First-principles data

With revTPSS, we obtain for Ga4Al3In3P4Sb6 (Cm) (pressurized to 6 GPa) a computed energy gap of 0.26 eV.
Calculations on Ag5Au2 (C2/m) (biaxial ε_∥ = +1%, (100) plane) with r2SCAN yield a distance from gold to the furthest atom in its first coordination sphere of 2.981 angstrom and an out-of-plane strain normal to (100) of -1.273 %.
Calculations on Rh7Zn (Fm-3m) with PET-OMat-S (machine-learned potential) yield a compression modulus of 227 GPa.
With r2SCAN, we obtain for Ag5SbO4Se (P4/nmm) a volume per atom of 17.3 Å³ per atom.
Calculations on ScNiCr2O6 (R3) (uniaxial strain ∥ [11-20]: -2.4%) with PBEsol yield a magnetic moment per atom of 0.30 μ_B/atom.
Calculations on MgZn3Se4 (Cc) with r2SCAN yield a volume per atom of 23.6 Å³ per atom.
With r2SCAN, we obtain for SrNiPb2 (Cmcm) a density of electronic states g(E) within roughly 0.2 eV on either side of the Fermi level of 0.578 states/eV per atom.
Calculations on CrSBr (C2/m) with r2SCAN+rVV10 yield an average distance from the S site to its 3 nearest neighbors of 2.340 angstrom.
Calculations on Hg3Zn2S5 (I-4m2) (+1% uniaxial strain along [001]) with HSE06 yield a mean transverse normal strain of -0.406 %.
Calculations on TaV2Rh3Ni6 (C2/m) (biaxial ε_∥ = +1.5%, (100) plane) with r2SCAN+SOC yield a density of electronic states g(E) within roughly 0.4 eV on either side of the Fermi level of 0.886 states/eV per atom.
Calculations on Cr3SnN (Pm-3m) with HSE12 yield a maximum spin magnetic moment on a single atom of 2.822 μB.
With HSE06, we obtain for YOs3B2 (P6/mmm) (remark: without LO-TO splitting) a highest optical phonon frequency at Γ of 651 1/cm.
With SevenNet-0 (machine-learned potential), we obtain for NbSn2 (Fddd) a formation energy per atom of -0.17 eV/atom.
With PET-OMat-S (machine-learned potential), we obtain for CoPt5 (Cmmm) a min. optical phonon freq. at Γ (imag. as negative) of 91.69 1/cm.
With AM05, we obtain for KTaF6 (R-3m) (remark: doubtful: it includes the strain energy of another functional's geometry) a formation energy per atom of -3.20 eV/atom.
Calculations on Lu2SnO (P4/nmm) (uniaxial strain ∥ [110]: +3%) with SevenNet-l3i5 (machine-learned potential) yield an energy relative to the unstrained structure of 8.648 meV/atom and a σ (uniaxial, tension positive) of 4.482 GPa.
Calculations on SrCoPdO6 (P-31m) (-2% uniaxial strain along [0001]) with r2SCAN yield a volume per atom of 12.9 Å³ per atom.
With LDA, we obtain for rock-salt InSe (Fm-3m) (pressurized to 1.5 GPa) a density of electronic states g(E) within roughly 0.2 eV on either side of the Fermi level of 0.451 states/eV per atom and a mean Fermi velocity ⟨v_F⟩ of 9.390 10⁵ m/s.
Calculations on Ta4OsFe3 (P4/mmm) with r2SCAN yield a magnetic moment per atom of 0.47 μ_B/atom.
With HSE06, we obtain for Ba2ZnAsBi (P21/m) (-3% biaxial strain in the (010) plane) a volume per atom of 34.8 Å³ per atom.
With PET-OMat-S (machine-learned potential), we obtain for Zr3Ti3Sn2Pb (P-62m) a Voigt–Reuss–Hill shear modulus of 45.89 GPa, a VRH Young's modulus of 120.4 GPa, an elastic modulus C11 of 165.4 GPa, an elastic modulus C12 of 77.24 GPa, an elastic modulus C13 of 87.22 GPa and an elastic modulus C33 of 128.3 GPa.
With PET-OMat-S (machine-learned potential), we obtain for Au8In (I4/mmm) (uniaxial strain ∥ [110]: -1.5%) a volume per atom of 18.3 Å³ per atom.
Calculations on Sc3RuCoAl3Ga (Pm) (Pm order with 67% unlike pairs) with SCAN+rVV10 yield a density of electronic states g(E) within roughly 0.4 eV on either side of the Fermi level of 0.527 states/eV per atom.
With MS-B86bl, we obtain for TiMn4In (F-43m) (remark: doubtful) a density of electronic states g(E) within roughly 0.2 eV on either side of the Fermi level of 0.683 states/eV per atom, an electron spin polarization in an energy window around E_F of -9.96 % and a maximum spin magnetic moment on a single atom of 3.562 μB.
Calculations on Ga3Al2P4As (R3m) with PBE0 yield a computed energy gap of 2.63 eV.
With PET-OMat-S (machine-learned potential), we obtain for Mo3TaC2N2 (R-3m) an elastic modulus C44 of 44.61 GPa, a polycrystalline Poisson's ratio ν (Hill average) of 0.398, a v_L (polycrystal) of 6.328 km s⁻¹, a v_t (polycrystal) of 2.607 km s⁻¹ and a Debye temperature from elastic constants of 400.8 K.
With HSE12, we obtain for MgCdCu3Al (P63mc) a density of electronic states g(E) within roughly 0.4 eV on either side of the Fermi level of 0.148 states/eV per atom.
With HSE06, we obtain for Cs2InBr5 (P4/mmm) (using the Cs2InCl5 cell parameters) a computed energy gap of 2.87 eV.
With rSCAN, we obtain for CTe2 (Pbcn) a computed minimum direct energy gap of 1.024 eV.
Calculations on MnAlB (C2/m) with PBEsol yield a compression modulus of 197 GPa.
Calculations on 4H-Ag (P63/mmc) (-1% uniaxial strain along [0001]) with MACE-MPA-0 (machine-learned potential) yield an energy relative to the unstrained structure of 0.625 meV/atom and a σ (uniaxial, tension positive) of -1.117 GPa.
Calculations on KAgH3 (I4/mmm) with MS1 yield an electron band mass of 0.23 m_e.